First-principles data

Q: What does DFT (PBEsol) give for Ta_Al[0] in TiTa5Al2C4 in P-3m1 (48-atom host supercell)?
A: The DOS near EF (about ±0.4 eV) is 0.296 states/eV per atom.

Task: estimate the DFT (r2SCAN) result for Hf_Zr (8-fold site) in Zr5Ga3 in P6_3/mcm (on 1 of 20 sublattice sites).
Answer: DOS near EF (about ±0.4 eV) 0.849 states/eV per atom

Q: What does r²SCAN+rVV10+SOC give for Lu_Ce in CeNi2Al3 in P6/mmm (on 1 of 6 sublattice sites)?
A: The DOS near EF (about ±0.4 eV) is 1.077 states/eV per atom.

Q: What does DFT-LDA give for UPd5Al2 in Fmmm?
A: The DOS near EF (about ±0.4 eV) is 1.146 states/eV per atom, the spin polarization around the Fermi energy is 76.43 % and the maximum site-projected spin moment is 1.831 Bohr magnetons.

Q: What does vdW-DF-C09 give for Zr substituting for Ca in Ca2RhIn3 in R-3m (1 in 8)?
A: The DOS near EF (about ±0.4 eV) is 0.584 states/eV per atom.

Q: What does r²SCAN+SOC give for Mg substituting for Ag in Pt6AgSn in P4/mmm (1 in 4)?
A: The DOS near EF (about ±0.4 eV) is 0.772 states/eV per atom.

Q: What does rev-vdW-DF2 give for Hf_Y in YAlGe in I4/mmm (on 1 of 10 sublattice sites)?
A: The DOS near EF (about ±0.4 eV) is 0.428 states/eV per atom.

Task: estimate the MS-PBEl result for Pt5S5Se3Te2 in P3m1.
Answer: DOS near EF (about ±0.4 eV) 0.251 states/eV per atom

Q: What does DFT (PBEsol) give for N_C in Ni6Zn2C in P4/mmm (on 1 of 4 sublattice sites)?
A: The DOS near EF (about ±0.4 eV) is 0.646 states/eV per atom.

Task: estimate the DFT (PBEsol) result for BaAuPb6 in P4/mmm.
Answer: DOS near EF (about ±0.4 eV) 0.413 states/eV per atom

Task: estimate the DFT (PBEsol) result for a neutral Nb vacancy (4-fold site) in Nb5Ga2Sb in I4/mcm (32-atom cell).
Answer: DOS near EF (about ±0.4 eV) 0.505 states/eV per atom

Task: estimate the HSE03 result for Y_Sn in manganese distannide (MnSn2) in I4/mcm (on 1 of 16 sublattice sites).
Answer: DOS near EF (about ±0.4 eV) 0.458 states/eV per atom, spin polarization around the Fermi energy -16.61 %, net spin magnetisation per cell 32.04 Bohr magnetons and maximum site-projected spin moment 4.326 Bohr magnetons

Q: What does DFT (r2SCAN) give for Zr_Ta[0] in HfZrTa2Ge2 in I4mm (30-atom host supercell)?
A: The DOS near EF (about ±0.4 eV) is 0.494 states/eV per atom.

Task: estimate the DFT (r2SCAN) result for CaNb11Au4 in C2 (intermediate pair configuration).
Answer: DOS near EF (about ±0.4 eV) 0.956 states/eV per atom and binding energy Eb of the defect pair (negative for attraction) -0.114 eV

Task: estimate the hybrid DFT (HSE06) result for V_Sb[0] (site 2 of 5) in In5Ga2As2Sb5 in R3m (42-atom host supercell).
Answer: DOS near EF (about ±0.4 eV) 0.175 states/eV per atom

Task: estimate the LAK result for Pd8In in I4/mmm.
Answer: DOS near EF (about ±0.4 eV) 1.018 states/eV per atom

Task: estimate the DFT (PBEsol) result for Ge_Ni[0] in SrNi2Ge in P6_3/mmc (32-atom host supercell).
Answer: DOS near EF (about ±0.4 eV) 0.594 states/eV per atom

Q: What does TM give for Mo_V in a sheet of VSe5 (on 1 of 6 sublattice sites) (remark: doubtful)?
A: The DOS near EF (about ±0.4 eV) is 0.274 states/eV per atom.

Task: estimate the MS-PBEl result for Ni2Cu3Al3 in P-62m.
Answer: DOS near EF (about ±0.4 eV) 0.297 states/eV per atom

Task: estimate the DFT (r2SCAN) result for As_Si (5-fold site) in CaZn4Si3 in P4/mmm (dopant: As, 16.7%).
Answer: DOS near EF (about ±0.4 eV) 0.189 states/eV per atom

Q: What does DFT (PBEsol) give for V_Sc[0] (site 3 of 3) in Sc5BiTe4 in Immm (30-atom host supercell)?
A: The DOS near EF (about ±0.4 eV) is 0.614 states/eV per atom.

Task: estimate the HSE06+D3(BJ) result for TaW3S5Se3 in Pm.
Answer: DOS near EF (about ±0.4 eV) 0.162 states/eV per atom

Q: What does DFT (PBEsol) give for Ru_Mg[0] in MgRuNiGa in Pmmm (32-atom host supercell)?
A: The DOS near EF (about ±0.4 eV) is 0.526 states/eV per atom, the spin polarization around the Fermi energy is -3.37 %, the net spin magnetisation per cell is 1.708 Bohr magnetons and the maximum site-projected spin moment is 1.003 Bohr magnetons.

Q: What does DFT (PBEsol) give for Ge_i[0] in Ge3Si in R-3 (64-atom host supercell) (remark: doubtful: the cell, or its vacuum, may be too small for this result)?
A: The DOS near EF (about ±0.4 eV) is 0.275 states/eV per atom.